First-principles data

Σ9 (114)[1-10] symmetric tilt boundary in fcc Al by r2SCAN meta-GGA (remark: not checked against measurements) -> work of separation 1.76 J/m²
H2S adsorbed on α-cristobalite SiO2(101) with 4.9 F per nm², coverage 0.61 per nm², intact by r2SCAN+rVV10 -> smallest interatomic distance between non-bonded adsorbate S and surface Si atoms 3.80 Å, largest S-H bond length change upon adsorption 0.002 Å
an isolated pair of neutral Cu and Sr atoms, lowest electronic state found, classical scattering by the repulsive part of the potential, by centre-of-mass energy by scalar-relativistic PBE0 (remark: not checked against measurements) -> diffusion cross-section Q⁽¹⁾ at E = 100 eV 3.85 Å², diffusion cross-section Q⁽¹⁾ at E = 300 eV 2.41 Å², diffusion cross-section Q⁽¹⁾ at E = 1000 eV 1.37 Å², diffusion cross-section Q⁽¹⁾ at E = 3000 eV 0.716 Å²
3C-SiC (space group F-43m), Zn on Si's site, charge -2, no free-carrier scattering by HSE06 (partly with r2SCAN force constants) + T-matrix and Boltzmann transport (remark: the same calculation in r2SCAN missed its lab check on dopants that give free carriers; the defect's scattering is probably a little low; may not be converged in the phonon mesh) -> threshold defect concentration (10% decrease in lattice thermal conductivity κ_lat, 300 K) 2.9e+18 cm⁻³, threshold defect concentration (50% decrease in lattice thermal conductivity κ_lat, 300 K) 7.7e+19 cm⁻³
gas-phase reaction SiBr2(CH3)2 → SiBr(CH2)(CH3) + HBr by transition-state theory on r2SCAN-D4//PBE0-D3(BJ) with Lindemann falloff (remark: the same calculation in ωB97M-V missed its lab check on main-group rates; the saddle lies below the separated products) -> log10(k/s⁻¹) at 300 °C and 100 Pa N2 -12.6
hydrogen interstitial defect in a-In-Zn-O, In/Zn = 1/5, 150-atom sample no. 3 by HSE06 (relaxed in HSE06) + transition-state theory with r2SCAN prefactors (remark: a learned potential made the glass; the activation energy is too high, to judge by measurements) -> E_a(D) of the defect (q = +1, 100–400 °C) 1.15 eV, lg(D_0 / cm² s⁻¹), charge state +1, Arrhenius fit over 100–400 °C -1.1
bare Co(0001), surface Co atom (bonded to 9 Co, and to Cl of the adsorbate; 0.1 Å above the adsorbate-free surface's top heavy atom; one of 7 alike) beside the adsorbed product of the step MoCl4* → MoCl3* + Cl* (earlier: MoCl5 dissociates at its bond to Cl), coverage 1.19 per nm² by r2SCAN ΔSCF on r2SCAN+rVV10 geometries (remark: its lab check passed, but had no case like this; the product may have lower forms; about the mean of a spin-split line) -> E_B(Co 2p3/2) − E_B(substrate Co 2p3/2) -0.17 eV, initial-state term of ΔE_B(Co 2p3/2) relative to the substrate line -0.18 eV, final-state relaxation term in BE(Co 2p3/2) − BE(substrate Co 2p3/2) 0.01 eV
Ru(0001)-(2×2) with 0.25 ML of O in hcp sites, surface O atom (bonded to 3 Ru, and to W of the adsorbate; level with the adsorbate-free surface's top heavy atom) beside reacted WOCl4 (split into Cl3OW (on O and Ru) and Cl (on Ru)), coverage 0.99 per nm² by r2SCAN on r2SCAN+rVV10 geometries (remark: other products may be lower) -> ground-state Bader charge of O -0.97 e, final-state partial charge on O from Bader analysis, including the charge of the core hole -0.70 e
B–La pair (neutral atoms, isolated), lowest electronic state found, spin-unrestricted by scalar-relativistic r2SCAN -> ⟨S²⟩ at 1 Å 0.00, ⟨S²⟩ at 1.1 Å 0.00, ⟨S²⟩ at 1.2 Å 0.00, ⟨S²⟩ at 1.3 Å 0.00, ⟨S²⟩ at 1.4 Å 0.00, ⟨S²⟩ at 1.5 Å 0.00
*MoOCl4 + *Al → *MoOCl3 + *AlCl on Mo(110) by optB88-vdW//rev-vdW-DF2 (remark: the same calculation in rev-vdW-DF2 missed its lab check; the barrier may be too low, as DFT didn't follow the whole path; no saddle was found on the path) -> peak energy of the proposed reaction pathway with respect to the separately adsorbed reactants 0.00 eV
wurtzite GaN carrying Be on the cation sublattice at 2.08% site occupancy and O on the anion sublattice at 2.08% site occupancy, stress-free, one quasi-random Ga47BeN47O cell by r2SCAN meta-GGA (remark: not checked against measurements) -> thickness-mode electromechanical coupling coefficient kt² 1.5 %
amorphous In-Ga mixed oxide with a molar In-to-Ga ratio of 3:1, Ga atom (bonded to 4 O; to 5 O without the defect; 2.39 Å from the defect) at an O vacancy (charge +2; the missing O was bonded to 2 In and 2 Ga; nearest metals In at 2.2 Å, Ga at 2.4 Å, In at 2.5 Å, Ga at 2.6 Å and Ga at 3.4 Å) by r2SCAN meta-GGA (remark: not checked against measurements; a learned potential made the glass; includes a lasting rearrangement of the glass; without the cell's charged background, about 0.2 eV higher per unit of positive charge; with the core hole its sign may differ) -> initial-state gallium 1s core-electron binding energy minus its mean value in the film without defects 0.11 eV, initial-state Ga 1s core-level shift (CLS) from the same atom's binding energy in the pristine structure 0.20 eV
Ge_Sc in ScSi(010) (Sc-terminated, top-plane site), axes c < a < b by BEEF-vdW on rescaled rev-vdW-DF2 geometries (remark: the same calculation in rev-vdW-DF2 missed its lab check on pure metals; run without spin, though it may be magnetic; reference state: run without spin, though it may be magnetic) -> impurity segregation energy, E(this site) − E(same site type 4.8 Å deep) -1.22 eV
substitutional W on Si sites at the (114)[1-10] symmetric tilt grain boundary of C11b-WSi2, substituting for Si 1.7 Å from the boundary plane, one antisite atom per 0.82 nm² by r2SCAN meta-GGA (remark: not checked against measurements) -> segregation energy E_seg (zero: solute substituting in bulk WSi2, negative: bound) -1.89 eV
Al in place of one Si atom 2.7 Å below the Si-terminated hexagonal MoSi2(10-11) surface by BEEF-vdW on rescaled rev-vdW-DF2 geometries (remark: the same calculation in rev-vdW-DF2 missed its lab check on pure metals) -> substitution energy of Al for Si relative to bulk Al and bulk Si 0.07 eV, impurity segregation energy, E(this site) − E(same site type 4.5 Å deep) -0.01 eV
amorphous In-Ga-Zn oxide (In:Ga:Zn = 5:1:3), In atom (bonded to 5 O; to 6 O without the defect; 2.33 Å from the defect) at an O vacancy (charge +2; the missing O was bonded to 2 In, 1 Ga and 1 Zn; nearest metals In at 2.3 Å, In at 2.3 Å, Zn at 2.5 Å, Ga at 2.9 Å and In at 3.3 Å) by LAK on r2SCAN geometries (remark: such values missed their lab check, which had only other elements; a learned potential made the glass; the structure isn't a minimum in HSE06; includes a lasting rearrangement of the glass) -> C_Q(¹¹⁵In) 214 MHz
vapor-phase elimination of atomic Cl from IrF3Cl to give IrF3 by CCSD(T)//ωB97X-D3(BJ) (remark: not checked against measurements) -> bond dissociation energy at 0 K 2.83 eV
gas-phase ion-pair formation e⁻ + Ni(dmap) → Ni⁻ + dmap⁺ (rearranged) + e⁻, dmap: 1-dimethylamino-2-propoxo by PBE0-D3(BJ)//ωB97X-D3(BJ) (remark: not checked against measurements; the double hybrid and the other functionals disagree) -> thermochemical threshold at 0 K 7.38 eV
amorphous InGaZnO4 (a-InGaZnO4), O atom (bonded to 1 In, 1 Ga and 2 Zn; to 1 Ga and 3 Zn without the defect; 2.18 Å from the defect) at an O vacancy (charge +2; the missing O was bonded to 2 In, 1 Ga and 1 Zn; nearest metals In at 2.3 Å, In at 2.3 Å, Zn at 2.5 Å, Ga at 2.9 Å and Ga at 3.2 Å) by r2SCAN meta-GGA (remark: such values missed their lab check; a learned potential made the glass) -> C_Q (e²qQ/h) of ¹⁷O 2.69 MHz, EFG asymmetry parameter η 0.39
zinc-blende GaSb (space group F-43m), Al on Ga's site, neutral, 1e20 defects/cm³ by r2SCAN + T-matrix and Boltzmann transport (remark: this method missed its lab check) -> reduction in lattice thermal conductivity at 300 K 10 %, 300 K thermal resistivity rise due to defects 3.2 m K/kW
Si0.5Ge0.5(100)-(2×1) slab with every dimer atom bonded to a single F, etch step (*Si)GeF3 + F2(g) → *SiF + GeF4(g) (F2 breaking the last Ge-Si back bond; once the site has reacted with 2 F2), at a site where one Ge atom starts bonded to F at 1.70, F at 1.74, F at 1.75, Si at 2.38 Å, 1.22 nm² cell by HSE06-D3(BJ)//r2SCAN+rVV10 (remark: not checked against measurements; one random arrangement of the alloy) -> adsorption energy of the unreacted molecule (negative = exothermic) -0.05 eV, ΔE_r from isolated reactants to desorbed products -6.23 eV
(0 1 -1)/(-5 8 -3) asymmetric tilt grain boundary with a 38.2° misorientation about [111] in fcc Rh by PBEsol + Landauer transport (remark: the same calculation in r2SCAN missed its lab check; a form of nearly equal energy has another resistance) -> area-normalized resistance 0.502 fΩ m², mean electron reflection probability for incidence from the (0 1 -1) grain 53.8 %, mean electron reflection probability for incidence from the (-5 8 -3) grain 53.4 %, G/A (Landauer) 1.069 ×10¹⁵ S/m²
gaseous Ir(MeCp)(chd), 10 Pa in 100 Pa of N2, chd: 1,3-cyclohexadiene by unimolecular rate theory on ωB97M(2)//PBE0-D3(BJ) (remark: the same calculation in ωB97M-V missed its lab check on main-group rates; faster routes may be missing) -> log10 of an upper bound on the total one-step unimolecular decomposition rate in s⁻¹ at 100 °C -35.7, log10 of an upper bound on the total one-step unimolecular decomposition rate in s⁻¹ at 200 °C -24.3, log10 of an upper bound on the total one-step unimolecular decomposition rate in s⁻¹ at 300 °C -16.7, log10 of an upper bound on the total one-step unimolecular decomposition rate in s⁻¹ at 400 °C -11.3, conservative (lower-bound) decomposition temperature, total one-step unimolecular rate of 0.01 s⁻¹ 690 °C
single layer of In2S3 adopting an α-In2Se3-type lattice, at +2% biaxial strain, uniform polarization reversal at fixed lattice, starting with the fourfold metal below and sixfold above, s is the path length over all atoms by r2SCAN+rVV10 (remark: not checked against measurements) -> energy relative to the start at s = 0.3 Å 5.0 meV per 5-atom cell, energy relative to the start at s = 0.6 Å 16.7 meV per 5-atom cell, energy relative to the start at s = 0.91 Å 30.8 meV per 5-atom cell, energy relative to the start at s = 1.22 Å 40.7 meV per 5-atom cell, energy relative to the start at s = 1.46 Å 43.0 meV per 5-atom cell, energy relative to the start at s = 1.84 Å 37.8 meV per 5-atom cell
gaseous ScCl2I⁺, doublet, cation of: dichloroiodoscandium by ωB97X-D3(BJ) -> zero-point vibrational energy 0.087 eV
O-site F at the (11-20) 180° domain boundary in R3c LiNbO3, the Y wall, charge +1, defect at (0.875, 0.25, 0.625) of the non-polar parent's rhombohedral cell, one defect per 82 Å² of wall by LDA on r2SCAN+rVV10 geometries (remark: not checked against measurements; uncorrected for its images' field, which can attract the wall) -> trapping energy of the defect at the domain wall, positive if attractive 0.053 eV, abs(ΔE) between the two domains 0.002 eV
gas-phase dissociation C5Me5 → C9H12 (SMILES CC1=C(C)C(C)=C(C)[C]1) + CH3, parent molecule: pentamethylcyclopentadienyl radical by PBE0-D3(BJ)//ωB97X-D3(BJ) (remark: not checked against measurements) -> bond dissociation energy at 0 K 4.45 eV
P21/c monoclinic phase of ZrO2 with Bi dopants at 6.25% of cation sites and charge-neutralizing O vacancies at 1.56% of sites, stress-free, one quasi-random Zr30Bi2O63 cell by DFT-LDA (remark: not checked against measurements) -> one third of the trace of the optical dielectric tensor 5.43
H interstitial in amorphous In-Sn-Zn-O (In:Sn:Zn = 3:1:2), charge 0, with H bonded to Zn at 1.65 Å, and 2.36 Å from the nearest O by r2SCAN meta-GGA (remark: a learned potential made the glass) -> Bader charge of the hydrogen atom -0.22 e
CoAl (space group Pm-3m), free-standing 0.8 nm thick (110) film, 4 atomic layers, with 8.9 O atoms/nm² adsorbed in an ordered layer on the top face, 300 K, current along [1-10] by r2SCAN on rescaled PBEsol geometries (remark: not checked against measurements) -> ballistic Landauer conductance per unit width at μ − E_F = -0.2 eV 3.90 G₀/nm, ballistic Landauer conductance per unit width at μ − E_F = -0.1 eV 4.21 G₀/nm, ballistic Landauer conductance per unit width at μ − E_F = +0.1 eV 3.27 G₀/nm, ballistic Landauer conductance per unit width at μ − E_F = +0.2 eV 2.99 G₀/nm
one Re atom on defect-free freestanding single-layer 1H-NbS2 by r2SCAN+rVV10 on rev-vdW-DF2 geometries (remark: not checked against measurements; noisy, as this method makes the sheet falsely magnetic) -> activation energy for penetration of the sheet from the site where it lands 2.78 eV
GaAs (gallium(III) arsenide) (space group F-43m), chromium on the gallium sublattice at the As-core 90° Shockley partial dislocation, Burgers vector 1/6⟨112⟩, line along ⟨110⟩, glide plane (111), core structure: glide set, with the double-period reconstruction, one defect per 16.0 Å of line by HSE06 on r2SCAN geometries (remark: the same calculation in r2SCAN missed its lab check in Si; includes the potential of a charged line, which depends on the cell) -> segregation energy to the dislocation with E_F at VBM + 0.25 eV, sign chosen so that positive means attraction 0.94 eV, segregation energy to the dislocation with E_F at VBM + 1.11 eV, sign chosen so that positive means attraction 1.45 eV